{"compound": "Sn3S2Se4", "space_group": "Cm, #8", "method": "PET-OMat-S+D3(BJ) (machine-learned potential)", "softest optical mode frequency at q = 0 (negative if unstable) [cm⁻¹]": 56.82}
{"compound": "TaScO4", "space_group": "C2/c, #15", "system": "(001) in-plane biaxial strain of -2.4%", "method": "HSE06", "softest optical mode frequency at q = 0 (negative if unstable) [cm⁻¹]": 127.1}
{"compound": "Al4SrS7", "space_group": "C2/c, #15", "system": "-1% uniaxial deformation along [010]", "method": "r²SCAN", "softest optical mode frequency at q = 0 (negative if unstable) [cm⁻¹]": 40.93, "one-third of the trace of the high-frequency dielectric tensor": 4.140, "polarization-averaged long-wavelength refractive index": 2.035}
{"compound": "L12 Co3Ti", "space_group": "Pm-3m, #221", "system": "(001) biaxial strain, ε∥ = +1.5%, ε⊥ = 0", "method": "MEAM (force field)", "softest optical mode frequency at q = 0 (negative if unstable) [cm⁻¹]": 164.8}
{"compound": "GeSi5N8", "space_group": "F-43m, #216", "system": "+1.6% uniaxial deformation along [111]", "method": "GGA-PBEsol", "softest optical mode frequency at q = 0 (negative if unstable) [cm⁻¹]": 277.9, "isotropic average of the lattice thermal conductivity tensor at 300 K [W/mK]": 71.10, "in-plane (⊥ c) lattice thermal conductivity at 300 K [W/mK]": 71.13, "κL along the c axis at 300 K [W/mK]": 71.04, "directionally averaged lattice thermal conductivity at 300 K without isotope scattering [W/mK]": 75.44}
{"compound": "BaCaPdGa", "space_group": "R3m", "method": "PET-OMAD-S (machine-learned potential)", "softest optical mode frequency at q = 0 (negative if unstable) [cm⁻¹]": 55.80}
{"compound": "PtNa2I6", "space_group": "R-3, #148", "system": "+1.5% uniaxial deformation along [11-20]", "method": "PET-OMat-S+D3(BJ) (machine-learned potential)", "softest optical mode frequency at q = 0 (negative if unstable) [cm⁻¹]": 38.91}
{"compound": "1T-TaSe2", "system": "-1.6% uniaxial deformation along [11-20]", "method": "HSE06+D3(BJ)", "softest optical mode frequency at q = 0 (negative if unstable) [cm⁻¹]": 166.2}
{"compound": "SrCu2SiSSe3", "space_group": "P1", "method": "MACE-MPA-0 (machine-learned potential)", "softest optical mode frequency at q = 0 (negative if unstable) [cm⁻¹]": 42.02}
{"compound": "Li2MgHgAs2", "space_group": "P-4m2", "method": "PET-OMAD-S (machine-learned potential)", "softest optical mode frequency at q = 0 (negative if unstable) [cm⁻¹]": 58.53}
{"compound": "Cu4P", "space_group": "I4/m, #87", "system": "using the Cu4As cell parameters", "method": "HSE12", "softest optical mode frequency at q = 0 (negative if unstable) [cm⁻¹]": -70.15}
{"compound": "AlGaNbTi", "space_group": "Pmmm, #47", "system": "(100) in-plane biaxial strain of -1%", "method": "r²SCAN", "softest optical mode frequency at q = 0 (negative if unstable) [cm⁻¹]": 165.7}
{"compound": "CrB-type NiB", "system": "-4.5% uniaxial deformation along [010]", "method": "HSE06", "softest optical mode frequency at q = 0 (negative if unstable) [cm⁻¹]": 217.1}
{"compound": "In3PAsSb", "space_group": "Cm, #8", "method": "GGA-PBEsol", "softest optical mode frequency at q = 0 (negative if unstable) [cm⁻¹]": 43.86, "isotropic average of the lattice thermal conductivity tensor at 300 K [W/mK]": 11.67, "directionally averaged lattice thermal conductivity at 300 K without isotope scattering [W/mK]": 11.70}
{"compound": "Rh3Si", "space_group": "P4/mmm, #123", "method": "GGA-PBEsol", "softest optical mode frequency at q = 0 (negative if unstable) [cm⁻¹]": 102.0}
{"compound": "PdPt6Ti", "space_group": "P4/mmm, #123", "system": "(001) in-plane biaxial strain of -1%", "method": "HSE06", "softest optical mode frequency at q = 0 (negative if unstable) [cm⁻¹]": 86.15}
{"compound": "Ga2In5P5As2", "space_group": "R3m, #160", "system": "(0001) in-plane biaxial strain of +0.75%", "method": "GGA-PBEsol", "softest optical mode frequency at q = 0 (negative if unstable) [cm⁻¹]": 29.62}
{"compound": "SnAg7", "space_group": "Fm-3m, #225", "system": "(111) in-plane biaxial strain of +1.5%", "method": "N12", "softest optical mode frequency at q = 0 (negative if unstable) [cm⁻¹]": 62.82}
{"compound": "ZnAl2Se4", "space_group": "I-42m", "system": "-1% biaxial strain in the (110) plane", "method": "GGA-PBEsol", "softest optical mode frequency at q = 0 (negative if unstable) [cm⁻¹]": 84.51}
{"compound": "SnGe5S2Te4", "space_group": "Cm, #8", "system": "+1% uniaxial deformation along [100]", "method": "GGA-PBEsol", "softest optical mode frequency at q = 0 (negative if unstable) [cm⁻¹]": 42.99}
{"compound": "Al2In3P2Sb3", "space_group": "R3m, #160", "system": "(0001) in-plane biaxial strain of -1.5%", "method": "r²SCAN", "softest optical mode frequency at q = 0 (negative if unstable) [cm⁻¹]": 30.55}
{"compound": "Li2NaSbBr6", "space_group": "R-3, #148", "system": "using the NaLi2AsBr6 cell parameters", "method": "r2SCAN+D3(BJ)-ATM", "softest optical mode frequency at q = 0 (negative if unstable) [cm⁻¹]": 57.01, "one-third of the trace of the high-frequency dielectric tensor": 3.927, "polarization-averaged long-wavelength refractive index": 1.982, "signed birefringence (nε − nω)": -0.172}
{"compound": "Sn3Si5", "space_group": "I-42m, #121", "method": "HSE12", "softest optical mode frequency at q = 0 (negative if unstable) [cm⁻¹]": 84.75}
{"compound": "ZnCd3Se4", "space_group": "R3m, #160", "method": "GGA-PBEsol", "softest optical mode frequency at q = 0 (negative if unstable) [cm⁻¹]": 28.24, "isotropic average of the lattice thermal conductivity tensor at 300 K [W/mK]": 4.672, "in-plane (⊥ c) lattice thermal conductivity at 300 K [W/mK]": 4.769, "directionally averaged lattice thermal conductivity at 300 K without isotope scattering [W/mK]": 4.762}
{"compound": "AgNCO", "space_group": "Cmcm, #63", "system": "(100) in-plane biaxial strain of -2%", "method": "MACE-MPA-0+D3(BJ) (machine-learned potential)", "softest optical mode frequency at q = 0 (negative if unstable) [cm⁻¹]": -25.65}
{"compound": "Ga4B2As3Sb3", "space_group": "P3m1, #156", "system": "(0001) in-plane biaxial strain of +0.5%", "method": "MACE-MPA-0 (machine-learned potential)", "softest optical mode frequency at q = 0 (negative if unstable) [cm⁻¹]": 28.93}
{"compound": "Ca5Se4Te", "space_group": "I4/m, #87", "method": "GGA-PBEsol", "softest optical mode frequency at q = 0 (negative if unstable) [cm⁻¹]": 73.84, "one-third of the trace of the high-frequency dielectric tensor": 6.070, "polarization-averaged long-wavelength refractive index": 2.464, "signed birefringence (nε − nω)": -0.001}
{"compound": "CoAgCuBr4", "space_group": "I-4, #82", "system": "uniaxial strain ∥ [110]: +3%, transverse dimensions constant", "method": "CHGNet 0.3.0 (machine-learned potential)", "softest optical mode frequency at q = 0 (negative if unstable) [cm⁻¹]": -26.38}
{"compound": "hcp Ir", "space_group": "P63/mmc", "system": "+3.6% biaxial strain in the (11-20) plane, other dimensions held", "method": "r²SCAN", "softest optical mode frequency at q = 0 (negative if unstable) [cm⁻¹]": 100.2}
{"compound": "MoYC2", "space_group": "P63/mmc, #194", "method": "PET-MAD-S 1.6 (machine-learned potential)", "softest optical mode frequency at q = 0 (negative if unstable) [cm⁻¹]": 123.9}
{"compound": "PdMn3C", "space_group": "Pm-3m, #221", "method": "N12", "remark": "not the ground state", "softest optical mode frequency at q = 0 (negative if unstable) [cm⁻¹]": 159.7}
{"compound": "Al3AuSc2", "space_group": "Pmm2, #25", "method": "MACE-MPA-0 (machine-learned potential)", "softest optical mode frequency at q = 0 (negative if unstable) [cm⁻¹]": 85.75}